Computed values

[DFT-PBEsol] KNbO3 (Pm, #6), Zn atom occupying a Nb lattice site, 1 in every 8 substituted: lattice parameter a = 3.996 Å, unit-cell parameter b = 3.996 Å, length of lattice vector c = 4.024 Å, mean distance between the dopant and its 6 nearest neighbours = 2.070 Å, relative change in volume per atom = -0.116 %
[r²SCAN+D4] alpha-quartz O2Si (P3121, #152), neutral Si vacancy, supercell of 27 atoms: calculated width of the largest electronic gap close to E_F = 3.651 eV, calculated E_LUMO − E_HOMO = 0.745 eV; vs measured: undoped O2Si (quartz, P3121): band gap = 9.0 eV (approximate)
[DFT (r2SCAN)] Ni8P (I4/mmm, #139), Co atom occupying a Ni lattice site (next to 11 Ni and 1 P), 1 in every 24 substituted: lattice parameter a = 7.323 Å, length of lattice vector c = 3.501 Å, mean distance between the dopant and its 12 nearest neighbours = 2.455 Å, relative change in volume per atom = 0.160 %
[MACE-MPA-0 (machine-learned potential)] CaCuLaTe3 (P21/m, #11): ΔE_f = -1.22 eV per atom
[DFT-PBEsol] La2AlSi (P21/m): bulk elastic modulus = 58 GPa
[HLE17] AsCaMg2P (P3m1, #156): calculated band-gap energy = 1.98 eV
[r²SCAN+rVV10] CoPt2 (I4/mmm), (100) surface, 6.7 Å film: WF = 4.85 eV
[HSEsol] BeP2 (P41212), (001) surface, 17.0 Å film: calculated min. direct gap = 2.218 eV
[LDA+U] ClCs2CuI5Mn (Fmm2, #42): maximum local spin moment = 4.308 μ_B
[vdW-DF2] Ge2LaNiRu (I-4m2, #119): density of states within about 0.4 eV of the Fermi energy = 0.675 states/eV per atom
[DFT-PBEsol] Br2Cl4Cs2Te (I4/mmm, #139): θ_D from the mean sound velocity = 130.1 K
[hybrid DFT (HSE06)] (100) Co2Mg3Y2 surface (Cmmm, #65), film 3.7 angstroms in thickness: density of states within about 0.2 eV of the Fermi energy = 0.389 states/eV per atom, spin polarization near E_F = 9.58 %, maximum local spin moment = 1.841 μ_B
[DFT (r2SCAN)] IrRuY4 (C2/c, #15): density of states within about 0.4 eV of the Fermi energy = 0.759 states/eV per atom
[GAM] AsBiNi4Sb2Zr3 (I222, #23): electron effective mass m* = 0.43 m_0
[DFT-PBEsol] Au6CuSn12 (R-3, #148): bulk elastic modulus = 71 GPa
[DFT (r2SCAN)] (101) As5Cu4U2 surface (I4/mmm, #139), film 3.9 angstroms in thickness: net spin moment = 0.32 μ_B/atom
[DFT (r2SCAN)] Rh2In5 (C2/m): lattice parameter a = 9.622 Å, unit-cell parameter b = 4.103 Å, length of lattice vector c = 7.897 Å
[PET-OMAD-S (machine-learned potential)] GeLaRh (I41md, #109) (remark: doubtful: it relaxed to a cell whose proportions differ from the given one's by over 8%): G_Hill = 10.23 GPa, E_VRH = 29.62 GPa, elastic constant C11 = 105.4 GPa, elastic constant C12 = 76.57 GPa, elastic constant C13 = 106.8 GPa, elastic constant C33 = 155.5 GPa
[DFT (r2SCAN)] (110) Al5NiPd4 surface (P4/mmm, #123), film 4.2 angstroms in thickness: average nearest-neighbor distance ⟨d_NN⟩ = 2.532 Å, vertical distance between the film's topmost and bottommost nuclei = 2.132 Å, shortest interatomic distance = 2.431 Å
[DFT (r2SCAN)] Ag5Cu2 (I4/mmm, #139), Mg atom occupying an Ag lattice site (site 3 of 3), 1 in every 25 substituted: mean distance between the dopant and its 12 nearest neighbours = 2.903 Å, relative change in volume per atom = 0.145 %
[SCAN] ordered Ga0.75Al0.25P0.5As0.5 (Fmm2, #42), neutral As vacancy, supercell size: 32 atoms, reference: pure elements (remark: doubtful: it includes the strain energy of another functional's geometry): energy of formation = 3.67 eV
[rev-vdW-DF2] ordered PdSe1.5S0.5 (P-3m1, #164): density of states within about 0.4 eV of the Fermi energy = 0.380 states/eV per atom
[SCAN] AlGa2P2Sb (Cm, #8) (remark: doubtful): hole eff. mass (directional harmonic avg.) = 0.196 m_0
[DFT-PBEsol] SrSc2O4 (Cmcm), neutral O vacancy (next to 4 Sc), 42-atom cell: calculated width of the largest electronic gap close to E_F = 2.161 eV, calculated E_LUMO − E_HOMO = 0.249 eV